Simulation summary

formula  case  method  remark  result
bare Mo(110) slab  reaction Hf(NMe2)4 → C8H23HfN4* + H* (by C-H scission; Hf(NMe2)4 = tetrakis(dimethylamido)hafnium) at a full inhibitor layer of butylphosphonic acid (bound by BuPO3H2 → PC4H10O3* + ½ H2; 5.9 per nm²), 1.54 nm² cell, gas at 10 Pa  transition-state theory on rev-vdW-DF2//r2SCAN+rVV10  not checked against measurements; a surface atom is drawn up, over an unknown barrier; from a constrained structure, not a true saddle; its electronic state is in doubt; the final products' energy is unknown; the inhibitors move aside, over an unknown barrier; with estimated vibrations  log10 of the net turnover frequency in s⁻¹ at 150 °C, neglecting competing reactions -121.1; log10 of the net turnover frequency in s⁻¹ at 250 °C, neglecting competing reactions -99.1; log10 of the net turnover frequency in s⁻¹ at 350 °C, neglecting competing reactions -84.2
a-HfO<sub>2</sub> with an OH site density of 6.7 sites/nm²  reaction [C6H6N]* + HfI4 → I* + [C6H6N]HfI3 at a full inhibitor layer of aniline (bound by aniline + OH* → C6H6N* + H2O; 4.2 per nm²), 1.19 nm² cell, gas at 10 Pa  transition-state theory on optB88-vdW//r2SCAN+rVV10  not checked against measurements; from a constrained structure, not a true saddle; one patch of a glass that a learned potential made; with estimated vibrations  log10 of the net turnover frequency in s⁻¹ at 150 °C, neglecting competing reactions -11.6; log10 of the net turnover frequency in s⁻¹ at 250 °C, neglecting competing reactions -9.8; log10 of the net turnover frequency in s⁻¹ at 350 °C, neglecting competing reactions -8.5
methylated a-SiO<sub>2</sub> slab modeling SiOCH, bearing 2.8 Si-CH<sub>3</sub> groups and 1.4 OH groups per nm²  reaction Mo(C6H6)2 → Mo(C6H6)* + C6H6, 1.45 nm² cell, gas at 10 Pa  transition-state theory on r2SCAN+rVV10  this method missed its lab check on sticking probabilities; a lower path may exist; a structure isn't fully relaxed; an upper limit; from a constrained structure, not a true saddle; one patch of a glass that a learned potential made; the slab may have a lower form; with estimated vibrations  log10 of the net turnover frequency in s⁻¹ at 150 °C, neglecting competing reactions -22.4; log10 of the net turnover frequency in s⁻¹ at 250 °C, neglecting competing reactions -17.6; log10 of the net turnover frequency in s⁻¹ at 350 °C, neglecting competing reactions -14.3; log10 of the net turnover frequency in s⁻¹ at 450 °C, neglecting competing reactions -11.9
Co native oxide surface model: wurtzite CoO(0001), 5.7 OH/nm², all bridging  reaction O-H* + Mo(NMe2)4 → O-Mo(NMe2)3* + HNMe2 (Mo(NMe2)4 = tetrakis(dimethylamido)molybdenum), 1.40 nm² cell, gas at 10 Pa  transition-state theory on r2SCAN+rVV10  this method missed its lab check on sticking probabilities; a spin crossing wasn't calculated; an electron probably moves on adsorption; includes a rearrangement of the surface  log10 of the net turnover frequency in s⁻¹ at 150 °C, neglecting competing reactions 4.2; log10 of the net turnover frequency in s⁻¹ at 250 °C, neglecting competing reactions 4.1; log10 of the net turnover frequency in s⁻¹ at 350 °C, neglecting competing reactions 4.1; log10 of the net turnover frequency in s⁻¹ at 450 °C, neglecting competing reactions 4.1
O-precovered W(110) (θ = 0.5 ML, threefold hollows, 2×1 structure)  reaction aniline → C6H6N* + H* (by C-H scission, on the surface's metal atoms), 1.13 nm² cell, gas at 10 Pa  transition-state theory on rev-vdW-DF2//r2SCAN+rVV10  this method missed its lab check on sticking probabilities; assumes that the H is carried off  log10 of the net turnover frequency in s⁻¹ at 150 °C, neglecting competing reactions 1.0; log10 of the net turnover frequency in s⁻¹ at 250 °C, neglecting competing reactions 0.6; log10 of the net turnover frequency in s⁻¹ at 350 °C, neglecting competing reactions 0.3; log10 of the net turnover frequency in s⁻¹ at 450 °C, neglecting competing reactions 0.2
amorphous Si3N4 with 4.3 NH2 and 4.3 NH per nm²  reaction ZrCl4 → ZrCl3* + Cl*, 1.16 nm² cell, gas at 10 Pa  transition-state theory on rev-vdW-DF2//r2SCAN+rVV10  this method missed its lab check on sticking probabilities; its edge-sharing tetrahedra may be unusually reactive; one patch of a glass that a learned potential made; other bonds change too; the product can fall back, so it assumes a further step that takes 1 s; the slab has a lower form; with estimated vibrations  log10 of the net turnover frequency in s⁻¹ at 150 °C, neglecting competing reactions -2.8; log10 of the net turnover frequency in s⁻¹ at 250 °C, neglecting competing reactions -0.7; log10 of the net turnover frequency in s⁻¹ at 350 °C, neglecting competing reactions -0.8; log10 of the net turnover frequency in s⁻¹ at 450 °C, neglecting competing reactions -2.1
bare TiN(100)  reaction MoO2Cl2 → MoO2Cl* + Cl* at a full inhibitor layer of hexanethiol (bound by HexSH → C6H13S* + ½ H2; 5.6 per nm²), 1.78 nm² cell, gas at 10 Pa  transition-state theory on rev-vdW-DF2//r2SCAN+rVV10  not checked against measurements; from a constrained structure, not a true saddle; its electronic state is in doubt; other bonds change too; the inhibitors move aside, over an unknown barrier; the top may be a constrained point on the way into the layer; with estimated vibrations  log10 of the net turnover frequency in s⁻¹ at 250 °C, neglecting competing reactions -20.2; log10 of the net turnover frequency in s⁻¹ at 400 °C, neglecting competing reactions -15.8; log10 of the net turnover frequency in s⁻¹ at 550 °C, neglecting competing reactions -13.0
a-InGaZnO<sub>4</sub> with an OH site density of 6.9 sites/nm²  reaction O-H* + Hf(NMe2)4 → O-Hf(NMe2)3* + HNMe2 (Hf(NMe2)4 = tetrakis(dimethylamido)hafnium) at a full inhibitor layer of (dimethylamino)trimethylsilane (bound by SiMe3(NMe2) + H* → SiC3H9* + C2H7N; 3.4 per nm²), less one molecule per cell,, 1.16 nm² cell, gas at 10 Pa  transition-state theory on rev-vdW-DF2//r2SCAN+rVV10  not checked against measurements; one patch of a glass that a learned potential made; the slab has a lower form; with estimated vibrations  log10 of the net turnover frequency in s⁻¹ at 150 °C, neglecting competing reactions -14.0; log10 of the net turnover frequency in s⁻¹ at 250 °C, neglecting competing reactions -12.6; log10 of the net turnover frequency in s⁻¹ at 350 °C, neglecting competing reactions -11.6
hydroxylated m-ZrO<sub>2</sub>(-111) surface (4.5 bridging OH/nm²)  reaction O-H* + Mo(NMe2)4 → O-Mo(NMe2)3* + HNMe2 (Mo(NMe2)4 = tetrakis(dimethylamido)molybdenum), 1.33 nm² cell, gas at 10 Pa  transition-state theory on HSE06-D3(BJ)//r2SCAN+rVV10  r2SCAN+rVV10 missed its lab check on sticking probabilities; a lower path may exist; includes a rearrangement of the surface; its electronic state is in doubt  log10 of the net turnover frequency in s⁻¹ at 150 °C, neglecting competing reactions 3.9; log10 of the net turnover frequency in s⁻¹ at 250 °C, neglecting competing reactions 3.3; log10 of the net turnover frequency in s⁻¹ at 350 °C, neglecting competing reactions 1.9; log10 of the net turnover frequency in s⁻¹ at 450 °C, neglecting competing reactions 0.9
bare Ru(0001) slab  reaction [C6H17N2Si]* + RuCp2 → C5H5* + [C6H17N2Si]Ru(C5H5)* (RuCp2 = bis(cyclopentadienyl)ruthenium) at a full inhibitor layer of bis(dimethylamino)dimethylsilane (bound by SiMe2(NMe2)2 → SiC6H17N2* + ½ H2; 1.9 per nm²), less one molecule per cell,, 1.57 nm² cell, gas at 10 Pa  transition-state theory on rev-vdW-DF2//r2SCAN+rVV10  not checked against measurements; from a constrained structure, not a true saddle; the product can fall back, so it assumes a further step that takes 1 s; with estimated vibrations  log10 of the net turnover frequency in s⁻¹ at 150 °C, neglecting competing reactions -14.8; log10 of the net turnover frequency in s⁻¹ at 250 °C, neglecting competing reactions -14.6; log10 of the net turnover frequency in s⁻¹ at 350 °C, neglecting competing reactions -14.4
a-Al<sub>2</sub>O<sub>3</sub> with an OH site density of 7.2 sites/nm²  reaction O-H* + MoCl5 → O-MoCl4* + HCl at a full inhibitor layer of trichloro(propyl)silane (bound by Si(nPr)Cl3 + H* → SiC3H7Cl2* + HCl; 2.7 per nm²), 1.11 nm² cell, gas at 10 Pa  transition-state theory on r2SCAN+rVV10  not checked against measurements; one patch of a glass that a learned potential made; the slab has a lower form; with estimated vibrations  log10 of the net turnover frequency in s⁻¹ at 250 °C, neglecting competing reactions -6.0; log10 of the net turnover frequency in s⁻¹ at 400 °C, neglecting competing reactions -4.9; log10 of the net turnover frequency in s⁻¹ at 550 °C, neglecting competing reactions -4.2
clean (001) surface of C54-type TiSi<sub>2</sub>  reaction HfCp2Me2 → C12H15Hf* + H* (by C-H scission; HfCp2Me2 = bis(cyclopentadienyl)dimethylhafnium), 1.57 nm² cell, gas at 10 Pa  transition-state theory on r2SCAN+rVV10  this method missed its lab check on sticking probabilities; a lower, reacted state exists; assumes that the H is carried off; other bonds change too; the slab has a lower form  log10 of the net turnover frequency in s⁻¹ at 150 °C, neglecting competing reactions 4.1; log10 of the net turnover frequency in s⁻¹ at 250 °C, neglecting competing reactions 4.1; log10 of the net turnover frequency in s⁻¹ at 350 °C, neglecting competing reactions 4.0; log10 of the net turnover frequency in s⁻¹ at 450 °C, neglecting competing reactions 3.9
bare Cu(111)  reaction Ru(tmm)(CO)3 → Ru(tmm)(CO)2* + CO* (Ru(tmm)(CO)3 = tricarbonyl(trimethylenemethane)ruthenium) at a full inhibitor layer of CF3COOH (bound by CF3COOH → C2O2F3* + ½ H2; 6.1 per nm²), less one molecule per cell,, 1.48 nm² cell, gas at 10 Pa  transition-state theory on r2SCAN+rVV10  not checked against measurements; a surface atom is drawn up, over an unknown barrier; an unconfirmed saddle; the inhibitors move aside, over an unknown barrier; the product can fall back, so it assumes a further step that takes 1 s; with estimated vibrations  log10 of the net turnover frequency in s⁻¹ at 150 °C, neglecting competing reactions -24.9; log10 of the net turnover frequency in s⁻¹ at 250 °C, neglecting competing reactions -22.6; log10 of the net turnover frequency in s⁻¹ at 350 °C, neglecting competing reactions -21.1
bare cubic TaN(100), distorted  reaction Hf(MeCp)2Me(OMe) → Hf(MeCp)2(OMe)* + Me* (Hf(MeCp)2Me(OMe) = methoxo(methyl)bis(methylcyclopentadienyl)hafnium), 1.54 nm² cell, gas at 10 Pa  transition-state theory on optB88-vdW//r2SCAN+rVV10  r2SCAN+rVV10 missed its lab check on sticking probabilities; a structure isn't fully relaxed; its electronic state is in doubt; no saddle was found; the ideal slab's distortion is peculiar to this cell; the product can fall back, so it assumes a further step that takes 1 s  log10 of the net turnover frequency in s⁻¹ at 150 °C, neglecting competing reactions 4.1; log10 of the net turnover frequency in s⁻¹ at 250 °C, neglecting competing reactions 4.0; log10 of the net turnover frequency in s⁻¹ at 350 °C, neglecting competing reactions 1.5; log10 of the net turnover frequency in s⁻¹ at 450 °C, neglecting competing reactions -1.1
OH-terminated a-WO<sub>3</sub> (4.1 OH/nm²) as a model for tungsten native oxide  reaction O-H* + MoOF4 → O-MoOF3* + HF, 1.46 nm² cell, gas at 10 Pa  transition-state theory on HSE06-D3(BJ)//r2SCAN+rVV10  r2SCAN+rVV10 missed its lab check on sticking probabilities; an unconfirmed saddle; an upper limit; one patch of a glass that a learned potential made; with estimated vibrations  log10 of the net turnover frequency in s⁻¹ at 150 °C, neglecting competing reactions 4.2; log10 of the net turnover frequency in s⁻¹ at 250 °C, neglecting competing reactions 3.9; log10 of the net turnover frequency in s⁻¹ at 350 °C, neglecting competing reactions 3.5; log10 of the net turnover frequency in s⁻¹ at 450 °C, neglecting competing reactions 3.2
bare Pt(111)  reaction [C5H7O2]* + Ru(tmm)(CO)3 → [C5H7O2]Ru(tmm)(CO)2* + CO (Ru(tmm)(CO)3 = tricarbonyl(trimethylenemethane)ruthenium) at a full inhibitor layer of acetylacetone (enol) (bound by Hacac → C5H7O2* + ½ H2; 2.4 per nm²), 1.67 nm² cell, gas at 10 Pa  transition-state theory on r2SCAN+rVV10  not checked against measurements; an unconfirmed saddle; with estimated vibrations  log10 of the net turnover frequency in s⁻¹ at 150 °C, neglecting competing reactions -16.0; log10 of the net turnover frequency in s⁻¹ at 250 °C, neglecting competing reactions -13.3; log10 of the net turnover frequency in s⁻¹ at 350 °C, neglecting competing reactions -11.4
amorphous Si<sub>2</sub>N<sub>2</sub>O (1.7 NH<sub>2</sub>/nm², 3.4 OH/nm², 3.4 NH/nm²)  reaction O-H* + HfCl4 → O-HfCl3* + HCl, 1.18 nm² cell, gas at 10 Pa  transition-state theory on ωB97M-V//r2SCAN+rVV10  r2SCAN+rVV10 missed its lab check on sticking probabilities; includes a surface proton's move; its edge-sharing tetrahedra may be unusually reactive; one patch of a glass that a learned potential made; the adsorbed by-product has given its proton to another atom; the saddle may be that of another motion; the slab has a lower form  log10 of the net turnover frequency in s⁻¹ at 150 °C, neglecting competing reactions 0.4; log10 of the net turnover frequency in s⁻¹ at 250 °C, neglecting competing reactions 2.9; log10 of the net turnover frequency in s⁻¹ at 350 °C, neglecting competing reactions 3.9; log10 of the net turnover frequency in s⁻¹ at 450 °C, neglecting competing reactions 3.9
a-Ta<sub>2</sub>O<sub>5</sub> with an OH site density of 4.7 sites/nm²  reaction AcOH → OAc* + H* (by O-H scission; AcOH = acetic acid), 1.27 nm² cell, gas at 10 Pa  transition-state theory on HSE06-D3(BJ)//r2SCAN+rVV10  r2SCAN+rVV10 missed its lab check on sticking probabilities; one patch of a glass that a learned potential made; the product can fall back, so it assumes a further step that takes 1 s; the slab has a lower form; with estimated vibrations  log10 of the net turnover frequency in s⁻¹ at 150 °C, neglecting competing reactions -4.8; log10 of the net turnover frequency in s⁻¹ at 250 °C, neglecting competing reactions -4.2; log10 of the net turnover frequency in s⁻¹ at 350 °C, neglecting competing reactions -5.4; log10 of the net turnover frequency in s⁻¹ at 450 °C, neglecting competing reactions -6.7
Si(100)-(2×1), with one OH and one H on each dimer, and every OH on the same side of the row  reaction OH* + aniline → NHPh* + H2O, 1.18 nm² cell, gas at 10 Pa  transition-state theory on ωB97M-V//r2SCAN+rVV10  r2SCAN+rVV10 missed its lab check on sticking probabilities; with estimated vibrations  log10 of the net turnover frequency in s⁻¹ at 150 °C, neglecting competing reactions -10.9; log10 of the net turnover frequency in s⁻¹ at 250 °C, neglecting competing reactions -9.1; log10 of the net turnover frequency in s⁻¹ at 350 °C, neglecting competing reactions -7.9; log10 of the net turnover frequency in s⁻¹ at 450 °C, neglecting competing reactions -7.0
amorphous TiO2 with 4.1 OH per nm²  reaction O-[C4H12NSi]* + Ti(NMe2)4 → O-Ti(NMe2)3* + [C4H12NSi]NMe2* (Ti(NMe2)4 = tetrakis(dimethylamido)titanium) at a full inhibitor layer of bis(dimethylamino)dimethylsilane (bound by SiMe2(NMe2)2 + H* → SiC4H12N* + C2H7N; 2.0 per nm²), 1.46 nm² cell, gas at 10 Pa  transition-state theory on HSE06-D3(BJ)//r2SCAN+rVV10  not checked against measurements; from a constrained structure, not a true saddle; one patch of a glass that a learned potential made; the product can fall back, so it assumes a further step that takes 1 s; the true top may be higher; with estimated vibrations  log10 of the net turnover frequency in s⁻¹ at 150 °C, neglecting competing reactions -16.1; log10 of the net turnover frequency in s⁻¹ at 250 °C, neglecting competing reactions -16.6; log10 of the net turnover frequency in s⁻¹ at 350 °C, neglecting competing reactions -17.0